DFT results

* YVSi (Pnma): r²SCAN magnetic moment 0.00 μB per atom
* Ge3MoO6 (Pmn21): r2SCAN+U density 6.25 g/cm³, energy above competing phases 104 meV/atom, states at Fermi level 0.09 per eV per atom